Calculated properties

Al1 Ni2 Ti2 (P4/mbm) was studied in MS-B86bl (remark: doubtful: it includes the strain energy of another functional's geometry), where its formation energy equals -0.54 eV per atom.
Within PET-OMat-S (machine-learned potential), Ge4 Ni2 Pt1 (R-3m) is found to have an atomic volume of 15.7 Å3/atom.
Within r2SCAN, a neutral missing Al atom (site 6 of 6) in Al6 As1 N3 P2 (Pm) (24-atom simulation cell) is found to have a calculated max. energy gap near E_F of 0.322 eV and a calculated energy separation between the highest filled and lowest empty states of 0.000 eV.
A Rh dopant on an Ir site in Ir1 Si2 Y2 (C2/m) (substitution level 1/6) was studied in r2SCAN+rVV10, where its electronic density of states near the Fermi level (within about 0.4 eV) equals 0.559 states/eV per atom.
Within HSE06, a Cd dopant on a Ga site (site 2 of 5) in Ga5 In3 P8 (Cm) (substitution level 1/15) is found to have a calculated max. energy gap near E_F of 1.535 eV and a calculated energy separation between the highest filled and lowest empty states of 0.000 eV.
Within PBEsol, S2 Se2 Y3 (C2/m) is found to have an electronic density of states near the Fermi level (within about 0.2 eV) of 0.248 states/eV per atom.
Within r2SCAN, a neutral H interstitial defect in Pb2 S1 Se1 (Cm) (36-atom supercell, elemental reference states) is found to have an E_form of 1.27 eV.
Neutral Mn on the Se site in H2 Mn1 O5 Se1 (C2/c) (36-atom simulation cell) was studied in DD-RSH-CAM (remark: not the ground state), where its calculated energy separation between the highest filled and lowest empty states equals 2.488 eV, its total spin moment per cell equals 21 Bohr magnetons and its largest atomic spin magnetic moment equals 4.413 Bohr magnetons.